First-principles data

* K₃GeO₃(NH₂) (P-1), (011) surface plane, H-terminated, with K beneath, from the bulk band edges: r2SCAN meta-GGA CBM depth below vacuum -0.16 eV
* Bi3InMo2O12 (C2/c), In vacancy: HSE06 hybrid DFT (remark: further charges may be stable) double donor level (+2/+1) above E_v 0.65 eV, double donor level (+2/+1) below E_c 3.30 eV, transition level (+1/-3) above E_v 1.70 eV, transition level (+1/-3) below E_c 2.26 eV
* CuMgVO₄ (Cmcm), copper on the magnesium site, in the growth environment that most promotes this defect: r²SCAN with HSE06 band edges ΔH_f (E_F = E_VBM + E_g/2) 0.17 eV
* low quartz (SiO₂), nitrogen substituting for oxygen complexed with carbon substituting for oxygen: HSE06 hybrid DFT (remark: C_O–N_O(-1) has rearranged away from the named sites; C_O–N_O(-1) may not be converged; C_O–N_O(-3) may not be converged) transition level (-1/-3) above E_v 6.61 eV, transition level (-1/-3) below E_c 1.17 eV
* Pb₃GeO₅ (P2₁), thallium substituting for lead, Wyckoff 2a (0.01, 0, 0.02), at the chemical potential limit that most favors the defect: r²SCAN with HSE06 band edges formation energy in the +1 charge state with the Fermi level at the valence band maximum 0.42 eV, formation energy in the 0 charge state with the Fermi level at the valence band maximum 0.92 eV, formation energy in the -1 charge state with the Fermi level at the valence band maximum 1.88 eV
* Bi2CuSbO6 (P21/c), Sn on Bi's site: r²SCAN with HSE06 band edges 0–0 transition energy for electron capture starting from charge state 0 1.70 eV, Franck–Condon shift for electron capture at charge 0 0.90 eV, avg. phonon energy (e⁻ capture at q = 0) 44 meV, classical electron capture barrier for charge state 0 0.18 eV, luminescence band maximum for radiative capture of an electron by the defect with charge 0 0.80 eV, full width at half maximum of the emission band at 300 K for electron capture at charge 0 0.56 eV
* HfZrO4 (Pc), Ga on Hf's site next to a vacancy of O, an ordered alloy: r2SCAN meta-GGA metastable donor level (+1/0) above E_v 3.33 eV, metastable acceptor ionization energy (0/-1) 2.56 eV
* zinc blende BAs, interstitial molybdenum (Moᵢ) diffusion, charge state +1, unpaired electrons: 1: RPA+ on HSE06's orbitals (remark: If the spin changes on the way, to 3 unpaired electrons, the barrier in r2SCAN could be as low as 3.10 eV; If the spin changes on the way, to 3 unpaired electrons, the barrier in HSE06 could be as low as 3.05 eV; HSE06's own value at that k-point differs by 0.33 eV from that with the cell's usual sampling, so the defect's levels disperse or its state differs; this method missed its lab check) 3D migration barrier 3.52 eV